First-principles data

According to DFT (r2SCAN), Ga2CuTa [I4/mmm] has an average volume per atom of 15.1 Å3/atom.